r2SCAN run on Mg5VRh6 (Cmmm) finished: volume = 14.5 Å³/atom
OFR2 run on TaNbO5 (Cm, #8) (remark: doubtful: it relaxed to a cell whose proportions differ from the given one's by over 8%) finished: volume = 17.2 Å³/atom